First-principles data

the reaction Al(CH3)2Cl* → Al(CH3)Cl* + CH3* on Al/Sc-terminated Al3Sc(111) precovered with 4.3 N(CH3)2 per nm², 1.16 nm² cell | harmonic transition-state theory on rev-vdW-DF2 (remark: this method missed its lab check on clean surfaces' barriers; the surface itself rearranges; the layer rearranges into a higher form than its reference, and a lower one may exist; an adsorbed state may be short-lived; the saddle has no imaginary mode on a rigid slab; may be too fast, as any rise to the separated fragments isn't counted) | log₁₀ of the forward rate constant k_f (s⁻¹) at 200 °C: -10.9 | log₁₀ of the forward rate constant k_f (s⁻¹) at 300 °C: -7.0 | log₁₀ of the forward rate constant k_f (s⁻¹) at 400 °C: -4.2
uncoated RuAl(110) substrate, ordered monolayer of the phosphonic acid C6H2F5O3P (R-PO(OH)2 → RPO3H* + ½ H2, R = pentafluorophenyl), 3.19 molecules per nm², 2 per cell | rev-vdW-DF2 (remark: this kind of calculation missed its lab check; r2SCAN+rVV10's magnetism here may be an artefact; such tilts were far too large) | average inclination of the tails to the substrate normal: 34 degrees
amorphous 3:1:1 indium-gallium-zinc oxide, In atom (bonded to 5 O; 3.74 Å from the defect) at interstitial H (charge +1; as a hydroxyl; nearest metals In at 2.5 Å, Ga at 2.6 Å, Zn at 2.6 Å, In at 2.6 Å and In at 2.7 Å) | r²SCAN (remark: not checked against measurements; a learned potential made the glass; without the cell's charged background, about 0.2 eV higher per unit of positive charge; with the core hole its sign may differ) | initial-state In 1s core-level binding energy shift relative to the In average in the defect-free film: 0.47 eV | initial-state In 1s core-level shift (CLS) from the same atom's binding energy in the pristine structure: 0.01 eV
bare GaN (10-10) substrate, F atom (bonded to B, and to Ga of the surface) of intact adsorbed BF3, coverage 1.01 per nm² | r2SCAN+rVV10 (remark: partly dissociated, with a bond stretched by over 18%) | F–B bond length: 1.56 Å | F–Ga(surf) bond length: 1.97 Å | perpendicular height above the outermost heavy atom of the adsorbate-free substrate: 1.5 Å
diamond (carbon), boron–beryllium complex (BC–BeC), charge 0, spin 1/2, about Cs symmetry, nucleus: C with 4 C at 1.52 to 1.56 Å, 1.52 Å from the atom with the most spin | PBEsol on HSE06 geometries (remark: probably depends on the cell's size) | A_iso(¹³C): -1.86 MHz | dipolar ¹³C hyperfine coupling constant T (A∥ = a_iso + 2T): 2.09 MHz | ∫(ρ↑ − ρ↓) dV over the atom's Voronoi cell: 0.013 electrons
amorphous In-Ga-O with In:Ga = 3:1, O atom (bonded to 2 In and 1 Ga; 2.34 Å from the defect) at interstitial H (charge -1; as H on metal; nearest metals Ga at 1.6 Å, Ga at 2.9 Å, In at 2.9 Å, In at 3.0 Å and Ga at 3.2 Å) | r²SCAN (remark: not checked against measurements; a learned potential made the glass; usually not the lowest form at this charge; without the cell's charged background, about 0.2 eV higher per unit of positive charge; with the core hole its sign may differ) | initial-state O 1s core-level binding energy shift relative to the O average in the defect-free film: -0.08 eV | initial-state O 1s core-level shift (CLS) from the same atom's binding energy in the pristine structure: -0.13 eV
C substituting for Si at the coincidence interface of Si-terminated CoSi2(111) with two sheets of graphene, one solute atom per 1.10 nm², matched at 3:7 surface cells, rotated by 10.9°, graphene strained by 0.1% and 0.1% | rev-vdW-DF2 (remark: not checked against measurements; an idealized interface, with no sites tried inside the graphene) | minimum segregation energy over all sites, relative to a substitutional site in bulk CoSi2 (negative if bound): -0.56 eV
amorphous In-Ga-O with In:Ga = 2:1, O atom (bonded to 3 In; 3.64 Å from the defect) at an O vacancy holding one H (charge +1; as H on metal; the missing O was bonded to 2 In and 1 Ga; nearest metals In at 1.9 Å, Ga at 2.0 Å, In at 2.5 Å, In at 3.4 Å and In at 3.4 Å) | r²SCAN (remark: not checked against measurements; a learned potential made the glass; without the cell's charged background, about 0.2 eV higher per unit of positive charge; with the core hole its sign may differ) | initial-state O 1s core-level binding energy shift relative to the O average in the defect-free film: -0.37 eV | initial-state O 1s core-level shift (CLS) from the same atom's binding energy in the pristine structure: -0.01 eV
amorphous SiO2 with 4.1 OH per nm², band of the wag of CH2 bonded to C and N (mixed with the umbrella of CH3 bonded to C; 2 modes per cell) at the reacting site after the step O-H* + SiMe3(NEt2) → O-SiMe2(NEt2)* + CH4, 1.5 nm² cell | r2SCAN+rVV10 (remark: such values missed their lab check in r2SCAN+rVV10; one small patch, and a learned potential made the glass; the product may have lower forms) | harmonic wavenumber of the lowest mode in the band: 1375 cm-1 | harmonic wave number of the uppermost mode in the band: 1401 cm-1
reaction Si2Cl6* → 2 SiCl3* on Co/Si-terminated CoSi(100) precovered with 1.9 (Cp) per nm², 1.56 nm² cell | rev-vdW-DF2 (remark: this method missed its lab check on clean surfaces' barriers; the barrier may be far too high, as the path may not begin at the reactant's lowest pose) | forward activation barrier from the adsorbed reactant: 1.43 eV | transition-state level on the energy profile, with the gas-phase reactant as zero: -0.49 eV
copper dialuminide (CuAl2) (I4/mcm), substitutional-interstitial Mn-C pair (Mn on the Cu site), θ phase structure, 96-site supercell, 5.69 Å apart, sharing no host neighbours, C beside 4 Al | PBEsol on rescaled r2SCAN geometries (remark: not checked against measurements; the functionals find different magnetic states; may not be converged with the k-mesh) | binding energy E_b (positive values indicate an attractive interaction): -0.019 eV
borosilicate glass with four B for every 15 Si, containing one interstitial Rh atom, charge +1, Fermi level at mid-gap, mean over cells' lowest sites | DD-PBE0 on r2SCAN geometries (remark: not checked against measurements; the glass is a bond-switching model) | solution energy relative to a free rhodium atom: -1.90 eV